DFT results

r²SCAN+rVV10 gives CsAuPSe2S in C2/m a field gradient Vzz (Au) of -49.1 ×10²¹ V/m² and a field gradient's asymmetry (Au) of 0.06.

HSE06 + SOC gives holes in GaAlSbAs in R3m a Seebeck coefficient at 300 K (doping 1e+18 per cm³) of 83 μV/K, a Seebeck coefficient at 300 K (doping 1e+19 per cm³) of 147 μV/K and a Seebeck coefficient at 300 K (doping 1e+20 per cm³) of 64 μV/K.